Computed values

When a substitutional gold impurity at the titanium site (AuTi) in antiferrodistortive SrTiO$_3$ (charge 0, spin 1/2, about C1 symmetry, nucleus: Au with 6 O at 1.98 to 2.15 Å, part of the defect and with the most spin) is calculated with HSE06 hybrid DFT (remark: transition-metal guests' couplings missed their lab check; this charge is never the stable one; some of the distortion may be the host's own; the orbital term is left out, and may be large), the ¹⁹⁷Au hyperfine A-tensor eigenvalue closest to zero is -18.6 MHz, the middle-magnitude ¹⁹⁷Au hyperfine A-tensor eigenvalue is -77.8 MHz, the A(¹⁹⁷Au) principal value (largest in magnitude) is -78.8 MHz and the core-polarisation part of the ¹⁹⁷Au Fermi-contact coupling is -79.0 MHz.
We ran HSE06 hybrid DFT on interstitially incorporated C close to where the SiO$_2$ film meets the 4H-SiC(11-20) substrate (0.7 Å into the amorphous SiO2 from interface 2, bonded to 1 C + 1 O at charge +2, bonded to 1 C + 1 O + 1 Si at charge -2) (remark: one site in one model; a metastable level; this method missed its lab check) and found that its fixed-geometry +1 → 0 level above the valence-band edge of 4H-SiC is 1.50 eV, its E(q = 0, geometry of q = +1) − E(q = 0, relaxed geometry) is 1.16 eV, its fixed-geometry 0 → +1 level above the valence-band edge of 4H-SiC is -0.04 eV, its E(q = +1, geometry of q = 0) − E(q = +1, relaxed geometry) is 0.38 eV and its mass-weighted structural difference between the equilibrium geometries in charge states +1 and 0 is 1.7 amu^½ Å.
We ran RPBE on r2SCAN geometries on a substitutional rhodium impurity at the carbon site (RhC) in ZrC in Fm-3m (remark: not checked against measurements) and found that its Rh impurity formation energy, referenced to bulk Rh and diamond is 4.20 eV.
We ran DFT-LDA on wurtzite ZnS with Mg on 16.7% of the cation sites (stress-free, one quasi-random Zn40Mg8S48 cell) (remark: not checked against measurements) and found that its kt² is 0.8 %.
When gaseous Ir(MeCp)(chd) (name: (1,3-cyclohexadiene)(methylcyclopentadienyl)iridium) is calculated with G0W0@ωB97X-D3(BJ)//ωB97X-D3(BJ) (remark: not checked against measurements), the electron binding energy of occupied level 1, numbered downward from the highest with degenerate levels taken together is 7.2 eV, the electron binding energy of occupied level 2, numbered downward from the highest with degenerate levels taken together is 7.8 eV, the electron binding energy of occupied level 3, numbered downward from the highest with degenerate levels taken together is 8.0 eV, the electron binding energy of occupied level 4, numbered downward from the highest with degenerate levels taken together is 8.3 eV, the electron binding energy of occupied level 5, numbered downward from the highest with degenerate levels taken together is 10.1 eV and the electron binding energy of occupied level 6, numbered downward from the highest with degenerate levels taken together is 10.6 eV.
When the reaction Si2Cl6 → SiCl3* + SiCl3* (dissociative adsorption; SiCl3 = trichlorosilyl) on bare MgO(100) facet (1.41 nm² surface cell) is calculated with HSE06-D3(BJ)//r2SCAN+rVV10 (remark: r2SCAN+rVV10 missed its lab check on barriers), the activation energy relative to the initial point of the path is 0.64 eV, the ΔE$_{TS}$ with reactants at infinite separation as reference is -0.26 eV, the reverse barrier (from the adsorbed state) is 2.11 eV and the energetic span of the reaction path (largest rise from any state to a later one) is 0.64 eV.
When an O atom (bonded to 3 Hf at 2.00 to 2.20 Å; 1.1 Å from the defect's centre; 3.4 Å into the amorphous HfO2 from the interface) at an O vacancy (charge +2; 4.2 Å into the amorphous HfO2 from the interface) in a stack of amorphous HfO$_2$ film on a monolayer of WSe$_2$ is calculated with r2SCAN ΔSCF on HSE06+D3(BJ) geometries (remark: atoms' shifts narrowly missed their lab check; one small model of the interface; atoms move off their sites), the O 1s binding energy shift relative to the average inside the defect-free amorphous HfO$_2$ is 0.26 eV.
When aqueous germanium–germanium bond oxidation in the Ge(GeH$_3$)(OH)F–GeH$_3$ cluster model of Ge with peracetic acid as the oxidant (3 additional explicit water molecules, 1 M etchant, stepwise oxidation) is calculated with ωB97M-V/C-PCM//B3LYP-D4 (remark: this method missed its lab check; the change with temperature is unreliable; B3LYP-D4 and ωB97M-V disagree, so the saddle may be misplaced; probably too high, as this functional overestimates saddles with a long O-O bond; ωB97M-V's barriers for Ge and SiGe are far above those from measured etch rates), the base-10 logarithm of the per-bond Eyring rate in s⁻¹ at 80 °C and an etchant concentration of 1 mol L⁻¹ is -4.7.
When a Ga atom (neighbours O at 1.84, 1.90 and 1.96 Å; nearest metal Zn at 3.18 Å; 1.79 Å from the defect) with the most spin in its sphere at an O vacancy holding one H (charge 0; as H on metal; the missing O was bonded to 1 In, 1 Ga and 1 Zn; nearest metals Ga at 1.8 Å, Zn at 2.2 Å, In at 2.5 Å, Zn at 3.2 Å and Ga at 3.2 Å) in a-In–Ga–Zn–O with cation ratio In:Ga:Zn = 1:2:1 is calculated with HSE06 on r2SCAN geometries (remark: a learned potential made the glass; this form is never the stable one in HSE06), the s contribution to the local spin moment in the PAW sphere is 0.151 electrons, the p component of the local spin magnetization in the PAW sphere is 0.097 electrons and the on-site d spin population (PAW sphere) is 0.007 electrons.
We ran r2SCAN+rVV10 on rev-vdW-DF2 geometries on an ordered monolayer of the amine C8H19N (R-NH2 → RNH2*, R = octyl) on (111) face of bare nickel (remark: not checked against measurements; a small difference, which magnifies errors) and found that its reaction energy ΔE$_r$ per molecule inserted into the monolayer (from 3.85 to 4.81 molecules/nm², negative if downhill) is -1.1 eV.
When He migration by the interstitial mechanism in rhombohedral LaAlO3 in R-3c (path: the lowest for long-range travel, charge 0) is calculated with r2SCAN meta-GGA (remark: rough, as the host's stress is far from linear; depends on the cell's size; not checked against measurements), the activation energy for migration under hydrostatic strain, volume change -1.5% is 0.974 eV, the activation energy for migration under hydrostatic strain, volume change +1.5% is 0.896 eV and the E$_m$ at +2% biaxial (001) in-plane strain is 0.678 eV.
We ran r2SCAN+rVV10 on a neutral Se atom on P's site in bare InP(110) (1.47 nm² surface cell) and found that its mean Se–host bond length with Se in the top atomic layer is 2.68 angstrom, its avg. Se-host bond length (Se in atomic layer 2) is 2.72 angstrom, its d$_{mean}$ of the Se–host bonds, Se in the 3rd atomic layer is 2.74 angstrom, its mean Se-host bond length in the third subsurface layer is 2.72 angstrom and its d$_{avg}$ of the Se–host bonds with Se in atomic layer 6 is 2.71 angstrom.
We ran r2SCAN meta-GGA on a substrate-free layer, 4.8 nm thick, parallel to the (110) plane of CuAl$_2$ in I4/mcm (45-layer slab, Al-terminated on both sides, outermost Al–Al interlayer spacing 1.35 Å before relaxation, transport along [001] at 300 K, projected onto atomic spheres) and found that its proportion of the total ballistic conductance G$_{bal}$ in atomic plane 37 from the top (a plane of aluminum) is 2.0 %, its proportion of the total ballistic conductance G$_{bal}$ in atomic plane 38 from the top (a plane of aluminum) is 1.0 %, its proportion of the total ballistic conductance G$_{bal}$ in atomic plane 39 from the top (a plane of copper) is 4.9 %, its proportion of the total ballistic conductance G$_{bal}$ in atomic plane 40 from the top (a plane of aluminum) is 1.0 %, its proportion of the total ballistic conductance G$_{bal}$ in atomic plane 41 from the top (a plane of aluminum) is 2.0 % and its proportion of the total ballistic conductance G$_{bal}$ in atomic plane 42 from the top (a plane of aluminum) is 0.9 %.
We ran DFT (PBEsol) on a single Ti adatom at a close-packed step of Nb(110) (remark: the same calculation in r2SCAN+rVV10 missed its lab check on metal adatoms; functionals disagree on its spin) and found that its adatom binding energy at the foot of the step, relative to the free atom (negative if bound) is -5.916 eV.
We ran rev-vdW-DF2//r2SCAN+rVV10 on the reaction Al(OH)* + 2 F* → Al vacancy + AlF2(OH)(g) at a top Al atom (originally bonded to 6 F) on sixfold-coordinated site on the α-AlF$_3$ (01-12) surface (1.92 nm² surface cell) (remark: not checked against measurements) and found that its desorption energy of the volatile etch product is 5.21 eV.
When an O atom (bonded to 2 Ga and 1 Zn at 1.85 to 1.97 Å) in amorphous gallium zinc oxide with an atomic Ga:Zn ratio of 1:1 (defect-free quenched configuration #6) is calculated with r2SCAN meta-GGA (remark: such values missed their lab check; a learned potential made the glass), the ¹⁷O quadrupole coupling constant (C_Q) is 4.52 MHz and the electric field gradient asymmetry parameter is 0.32.
We ran DFT (PBEsol) on the band of the O-H stretch of weakly hydrogen-bonded OH bonded to Hf and Si (one mode per cell) at the reacting site after the step Hf-O-H* + TiCl4 → Hf-O-TiCl3* + HCl (earlier: HfCl4 binds at O-H and loses Cl as HCl, then H2O replaces the grafted group's Cl with OH, releasing HCl (three times)) on hydroxylated (101) face of α-cristobalite SiO$_2$ with 4.9 OH nm⁻² present as single silanols (cell area 1.6 nm²) (remark: not checked against measurements; the product may have lower forms; rough, from few k-points) and found that its infrared intensity per cell, sum of the two in-plane polarizations is 440 km/mol.
We ran TASK on N on O's site near the interface of SiO2 on the polar faces of GaN (1.3 Å into the amorphous SiO2 from interface 1, the Ga face, (0001), of GaN against SiO2, at a site bonded to 1 Ga + 1 Si) (remark: one site in one model; includes a wider rearrangement of the stack; not converged with the cell's size; the same calculation in HSE06 missed its lab check) and found that its effective electron correlation energy, U_eff, of the defect in charge state +2 is -1.33 eV.
When a single Rh adatom at an A step (with a square microfacet) of Os(0001) is calculated with RPBE (remark: the same calculation in r2SCAN+rVV10 missed its lab check on metal adatoms), the adatom binding energy at the foot of the step, relative to the free atom (negative if bound) is -5.792 eV.
When the niobium-strontium pair (NbZr–SrZr) in monoclinic ZrO$_2$ in P2$_1$/c (charge -2, spin 1/2, about C1 symmetry, nucleus: O with 1 Zr at 1.99 Å, 1 Nb at 2.01 Å and 1 Sr at 2.44 Å, 2.01 Å from the atom with the most spin) is calculated with HSE06 hybrid DFT (remark: the sign means little, as η is near 1), the ¹⁷O C$_Q$ is 1.90 MHz and the asymmetry parameter η is 0.97.
When the band of the bend of OH bonded to two Al (mixed with the rock of CH3 bonded to Si; the lower in wavenumber of 2 such; 3 modes per cell) at the reacting site before the step O-SiMe3* + ZnEt2 → O-ZnEt* + SiMe3Et (earlier: SiMe3(NMe2) binds at O-H and loses NMe2 as HNMe2) on hydroxylated α-Al2O3(0001), with 15.3 bridging OH per nm² (1.4 nm² cell) is calculated with r2SCAN+rVV10, the share of the assigned vibration in the band is 53 %.
We ran r2SCAN ΔSCF on an O atom (neighbours Ga at 1.84 Å (which has 4 O), Ga at 1.86 Å (4 O), Zn at 1.99 Å (4 O)) in amorphous gallium zinc oxide with an atomic Ga:Zn ratio of 5:1 (defect-free quenched configuration #4) (remark: not checked against measurements; a learned potential made the glass) and found that its ΔBE(O 1s) relative to the O mean in the defect-free film is 0.24 eV.
We ran r2SCAN meta-GGA on an O atom (bonded to 2 In and 2 Ga; 2.39 Å from the defect) at an O vacancy holding one H (charge -1; as H on metal; the missing O was bonded to 3 In and 1 Ga; nearest metals In at 1.9 Å, Ga at 2.1 Å, In at 2.1 Å, In at 2.6 Å and In at 3.3 Å) in amorphous indium gallium oxide with an atomic In:Ga ratio of 2:1 (remark: not checked against measurements; a learned potential made the glass; the structure isn't a minimum in HSE06; it may ionize in a larger cell; metals trap two of the electrons, and in HSE06 such forms are almost never as stable as charge +1; without the cell's charged background, about 0.2 eV higher per unit of positive charge; with the core hole its sign may differ) and found that its O 1s binding energy shift in the initial-state approximation, relative to the O mean in the pristine film is -0.12 eV and its defect-induced initial-state shift in the O 1s binding energy of the same atom is -0.52 eV.
When the recoil ejection of HfF4 from the surface of rearranged form of fluorinated monoclinic HfO2(-111), with F, then modified (O replaced by 2 F: 4.6 per nm²) (outward normal recoil on the HfF$_4$ moiety as a whole, bridging ligands shared with neighbours included, surface coordination 2 Hf-F/2 F-Hf, Hf 1.26 Å down from the highest atom, 1.31 nm² surface cell, 0 K) is calculated with r2SCAN molecular dynamics (remark: not checked against measurements; may be off, as the trajectory didn't conserve energy well), the outward translational energy of desorbed HfF$_4$ (estimated, 4.253 eV recoil) is 0.01 eV.
We ran harmonic transition-state theory on r2SCAN+rVV10//rev-vdW-DF2 on the surface step Mo(C$_6$H$_6$)$_2$* → Mo(cyclo[CCHCHCHCHCH])(C$_6$H$_6$)* + H* on an Mo(321) surface pre-dosed with 10.8 NH per nm² (surface cell area 1.67 nm²) (remark: the same calculation in rev-vdW-DF2 missed its lab check on clean surfaces' barriers; may be too fast, as any rise to the separated fragments isn't counted) and found that its log10(reaction probability per collision from the gas) at 300 °C, site blocking by the layer ignored is -2.7.
We ran HSE06 on r2SCAN geometries on a Zn atom (bonded to 4 O; 3.19 Å from the defect) at interstitial H (charge -1; as H on metal; nearest metals Ga at 1.7 Å, In at 1.9 Å, In at 2.3 Å, Zn at 3.2 Å and Ga at 3.5 Å) in a-In–Ga–Zn–O with cation ratio In:Ga:Zn = 3:1:2 (remark: such values missed their lab check; a learned potential made the glass; usually not the lowest form at this charge) and found that its zinc-67 quadrupolar coupling C_Q is 17.2 MHz.
When a vacancy on the selenium sublattice (VSe) in zinc blende ZnSe in F-43m (spin magnetic moments of 0 and 1 μB in charge states +2 and +1, respectively) is calculated with HSE06 hybrid DFT (remark: one charge is never the lowest (negative U); one vibration describes it poorly; such barriers missed their lab check, and real ones can be far lower), the classical hole capture barrier at charge +1 from the configuration coordinate diagram is 0.17 eV.
When perovskite SrHfO$_3$ with 1 In_Hf and 1 Nb_Hf substitutions in 8 formula units (space group P-1, lowest-energy configuration sampled, fully relaxed at zero pressure) is calculated with r2SCAN+rVV10 (remark: not checked against measurements), the calculated band gap is 3.29 eV.
When the reaction of the F⁻ anion with Ga(OH)$_2$(H$_2$O)–OGa(OH)$_2$(H$_2$O) (model compound for Ga$_2$O$_3$) that cleaves the Ga–O linkage in water (with 3 extra explicit water molecules and 1 M etchant, route where the new group first attaches to the metal) is calculated with PBE0-D3(BJ)/SMD//B3LYP-D4 (remark: this method missed its lab check; includes the metal's uptake of water; the metal may hold too few waters; forms with a further bridge, which can be much lower, were left out), the Gibbs free energy of the first transition state (Ga-F bond formation) relative to the separated reactants at 25 °C is 25.9 kJ/mol.
We ran LAK on r2SCAN geometries on an O atom (neighbours Ga at 1.89 Å (which has 3 O), Zn at 2.01 Å (4 O), Zn at 2.03 Å (4 O), Zn at 2.03 Å (4 O); 3.18 Å from the defect) at an O vacancy holding one H (charge 0; as H on metal; the missing O was bonded to 2 Ga and 1 Zn; nearest metals Ga at 1.8 Å, Ga at 1.8 Å, Zn at 1.9 Å, Zn at 3.3 Å and Zn at 3.4 Å) in amorphous gallium zinc oxide with an atomic Ga:Zn ratio of 1:5 (remark: a learned potential made the glass; it may ionize in a larger cell; this form is never the stable one in HSE06) and found that its s contribution to the local spin moment in the PAW sphere is 0.005 electrons and its p component of the local spin magnetization in the PAW sphere is 0.053 electrons.
We ran r2SCAN with a full core hole on an O atom (neighbours Zn at 1.97 Å (which has 4 O), Zn at 2.00 Å (5 O), Ga at 2.06 Å (5 O), In at 2.25 Å (5 O)) in a-In–Ga–Zn–O with cation ratio In:Ga:Zn = 1:4:1 (no defects, quench no. 6, restructured to lower energy, spectral broadening 1 eV, energy calibration based on the experimental peak position of ZnO) (remark: not checked against measurements; a learned potential made the glass) and found that its oxygen K-edge photoabsorption cross section at peak 1 of 2 is 1.26 Mb and its X-ray absorption cross-section σ at the 2nd of 2 O K-edge peaks is 0.76 Mb.
When a Zn atom (bonded to 4 O at 1.90 to 2.09 Å) in amorphous Ga-Zn oxide (Ga:Zn = 1:2) (defect-free, quenched sample 7) is calculated with r2SCAN meta-GGA (remark: such values missed their lab check; a learned potential made the glass), the zinc-67 quadrupolar coupling C_Q is 36.6 MHz and the electric field gradient asymmetry parameter is 0.17.